Calculated properties

[rev-vdW-DF2] BHBr2 adsorbed on Mo(111): shortest adsorbate-to-substrate Br–Mo bond distance = 2.61 Å, shortest adsorbate-to-substrate B–Mo bond distance = 2.25 Å, shortest adsorbate-to-substrate H–Mo bond distance = 2.04 Å, longest intra-adsorbate Br-B bond length = 2.17 Å, intramolecular B–H bond length of the adsorbed species = 1.26 Å